Computed values

Formula  Symmetry  System  Theory  Remark  Result
adsorbate-free Pd (111) facet  -  N atom (bonded to 2 H and C) of intact adsorbed aniline, θ = 0.95 nm⁻²  PBEsol ΔSCF on r2SCAN+rVV10 geometries  not checked against measurements  core-level N 1s binding-energy shift (relative to N bonded to 2 H and C in gaseous aniline, after adding the adsorbate-free surface's work function) -0.89 eV
Si3N4 on (001)-oriented Si  -  N atom (bonded to 1 H at 1.01 Å and 2 Si at 1.72 to 1.74 Å; bonded to the added H; 4.5 Å into the amorphous Si3N4 from the interface) at interstitial H (charge +1; 4.2 Å into the amorphous Si3N4 from the interface) in a stack  PBEsol ΔSCF on HSE06 geometries  atoms' shifts narrowly missed their lab check; one small model of the interface  defect-induced shift in the N 1s binding energy of the same atom 0.53 eV; initial-state term of ΔE_B(N 1s) relative to the same atom in the defect-free model 0.21 eV; final-state contribution to the N 1s core-level shift relative to the same atom without the defect 0.32 eV
Mo(110) with one threefold-site O atom per two top-layer Mo atoms (2×1 periodicity)  -  N atom (in C2H6N; bonded to 2 C, and to 2 Mo of the surface) of reacted ZrCp(NMe2)3 (split into C9H17N2Zr (on Mo and O) and C2H6N (on Mo)), θ = 0.89 nm⁻²  r2SCAN ΔSCF on r2SCAN+rVV10 geometries  not checked against measurements; other products may be lower  core-level N 1s binding-energy shift (relative to N bonded to 2 C and Zr in gaseous ZrCp(NMe2)3, a mean over 3 such atoms, after adding the adsorbate-free surface's work function) 0.57 eV; initial-state part of the N 1s shift (relative to N bonded to 2 C and Zr in gaseous ZrCp(NMe2)3, a mean over 3 such atoms, after adding the adsorbate-free surface's work function) 2.78 eV; final-state (screening) part of the N 1s shift (relative to N bonded to 2 C and Zr in gaseous ZrCp(NMe2)3, a mean over 3 such atoms, after adding the adsorbate-free surface's work function) -2.21 eV
Al2O3/GaN(0001)  -  N atom (bonded to 3 Ga at 1.84 Å; 2.1 Å from the defect's centre; 6.1 Å into the GaN from the interface at the N face (000-1) of GaN) at a Ga vacancy (charge -3; 6.1 Å into the GaN from the interface at the Ga face (0001) of GaN) in a stack  HSE06 ΔSCF  atoms' shifts narrowly missed their lab check; one small model of the interface; the glass has partly ordered  N 1s binding energy minus its average over interior sites of the GaN without the defect -2.61 eV
ordered Hf0.5Zr0.5O2  Pc  Y_Zr–N_O complex, polar orthorhombic phase, Hf and Zr in alternate (001) planes, charge 0, on the O site with 2 Hf at 2.04 to 2.13 Å and 1 Zr at 2.17 Å, atom: N with 1 O at 1.55 Å, 2 Hf at 2.13 to 2.14 Å, 1 Y at 2.41 Å and 1 Zr at 2.83 Å, part of the defect  PBEsol ΔSCF on r2SCAN geometries  such values missed their lab check  ΔE_B(N 1s) relative to N_O (q = -1) 2.24 eV
(001)-oriented monoclinic HfO2 after surface hydroxylation (7.6 × 10¹⁴ OH/cm² in bridging sites)  -  N atom (in C12H29N3Ta; bonded to C and Ta) of the adsorbed product of the step O-H* + Ta(NtBu)(NEt2)3 → O-Ta(NtBu)(NEt2)2* + HNEt2, θ = 0.95 nm⁻²  PBEsol ΔSCF on r2SCAN+rVV10 geometries  not checked against measurements; the product may have lower forms  core-level N 1s binding-energy shift (relative to N bonded to C and Ta in gaseous Ta(NtBu)(NEt2)3) -0.18 eV
(111)-oriented TiN with O on every N site of the next growth layer and H attached to one of every three such O atoms  -  N atom (in C8H27HfN4; bonded to H, 2 C and Hf; donating an H bond to O; one of 3 alike) of reacted Hf(NMe2)4 (turned into C8H27HfN4 (with H3 from the slab, on O)), θ = 0.62 nm⁻²  PBEsol ΔSCF on r2SCAN+rVV10 geometries  not checked against measurements; an idealized termination; other products may be lower; the hole is probably overscreened in this small cell  work-function-corrected N 1s BE shift (adsorbate-free surface Φ added) relative to N bonded to 2 C and Hf in gas-phase TDMAHf 1.38 eV
adsorbate-free W (110) facet  -  N atom (bonded to 2 N, and to W of the surface) of intact adsorbed benzotriazole, θ = 0.88 nm⁻²  r2SCAN ΔSCF on r2SCAN+rVV10 geometries  not checked against measurements  core-level N 1s binding-energy shift (relative to N bonded to 2 N in gaseous benzotriazole, after adding the adsorbate-free surface's work function) -2.11 eV; initial-state part of the N 1s shift (relative to N bonded to 2 N in gaseous benzotriazole, after adding the adsorbate-free surface's work function) 0.99 eV; final-state (screening) part of the N 1s shift (relative to N bonded to 2 N in gaseous benzotriazole, after adding the adsorbate-free surface's work function) -3.10 eV
bare (110) surface of rutile TiO2  -  N atom (in H3N2; bonded to H and N, and to Ti of the surface; accepting an H bond from O) of the adsorbed product of the step N2H4 → NHNH2* + H* (N2H4 dissociates at a bond to H), θ = 0.87 nm⁻²  PBEsol ΔSCF on r2SCAN+rVV10 geometries  not checked against measurements; the product may have lower forms  N 1s core-electron binding energy shift (ΔCEBE) relative to N bound to 2 H and N in an isolated N2H4 molecule -1.64 eV
Si3N4 on the polar faces of Al0.25Ga0.75N  -  N atom (bonded to 1 N at 1.53 Å and 2 Si at 1.81 to 1.86 Å; 0.0 Å from the defect's centre; 3.4 Å into the amorphous Si3N4 from the interface at the N face (000-1) of Al0.25Ga0.75N) at an N dangling bond (backed by two Si) (charge +1; 3.4 Å into the amorphous Si3N4 from the interface at the N face (000-1) of Al0.25Ga0.75N) in a stack  PBEsol ΔSCF on HSE06 geometries  atoms' shifts narrowly missed their lab check; one small model of the interface; the defect has rebonded away from its first site; includes this model's interface dipole  N 1s binding energy minus its average over interior sites of the Al0.25Ga0.75N without the defect 1.86 eV; initial-state term of the N 1s XPS chemical shift, measured from the mean peak position within the Al0.25Ga0.75N layer of the defect-free model 1.62 eV; screening contribution to the N 1s core-level shift, referenced to the average inside the Al0.25Ga0.75N without the defect 0.24 eV
β-Si3N4  -  P_Si–Hf_Si complex, charge +1, atom: N with 1 P at 1.60 Å, 1 Si at 1.73 Å and 1 Hf at 2.04 Å, 1.6 Å from the defect  PBEsol ΔSCF on r2SCAN geometries  such values missed their lab check  N 1s binding energy shift with respect to the corresponding site in the pristine bulk 0.67 eV; N 1s core-level binding energy shift relative to the average over N sites in the perfect crystal 0.38 eV
h-BN  -  V_B–C_B complex, at the measured lattice, charge -2, atom: N with 1 C at 1.28 Å and 1 B at 1.41 Å, 1.3 Å from the defect  r2SCAN ΔSCF  such values missed their lab check  N 1s core-level binding energy shift from the defect-free crystal -2.89 eV; initial-state component of the nitrogen 1s XPS chemical shift, referenced to the defect-free host -2.75 eV; final-state term of the N 1s CLS (referenced to the defect-free bulk) -0.14 eV